## an O vacancy in a stack of amorphous HfO2 between TiN(111) electrodes with 5.2 more O per nm², 1.6 Å from the electrode's outer plane at interface 2, at a site bonded to 3 Hf + 3 Ti, 8.6×10¹³ per cm²
LAK results
remark: one site in one model; not checked against measurements
formation energy with EF at the electrode Fermi level, relative to O2 molecules: 5.28 eV
oxygen scavenging energy of this site, with the O ending as an interstitial in the electrode interior (negative = favorable): 6.66 eV
E_scav(O), this site → pre-existing V_N in the electrode (negative = exothermic): 0.49 eV

## orthorhombic HfO2(100) on amorphous SiO2, added O atom (bonded to 1 O at 1.42 Å and 1 Si at 1.68 Å with an angle of 105°; 1.3 Å into the amorphous SiO2 from the interface) at interstitial O (charge 0; 1.3 Å into the amorphous SiO2 from the interface) in a stack
HSE06 ΔSCF results
remark: atoms' shifts narrowly missed their lab check; one small model of the interface; includes this model's interface dipole
core-level O 1s binding-energy shift (relative to the mean line inside the orthorhombic HfO2 without the defect): 2.77 eV

## gas-phase reaction Pt(iPrCp)2 → Pt(iPrCp) + iPrCp
a collision-limit estimate on PBE0-D3(BJ) results
remark: not checked against measurements
log10(k∞,max/s⁻¹) at 200 °C: -14.1
log10(k∞,max/s⁻¹) at 300 °C: -7.8
log10(k∞,max/s⁻¹) at 400 °C: -3.4

## atomic sulfur on Al(111), sulfur coverage of 2.0 nm⁻², most stable position
rev-vdW-DF2 results
wavenumber ν̃ of the lowest of three localised sulfur vibrations in a static lattice: 195 cm-1
middle of the three vibrational frequencies of S (host atoms fixed): 201 cm-1
highest of the three vibrational frequencies of S (host atoms fixed): 283 cm-1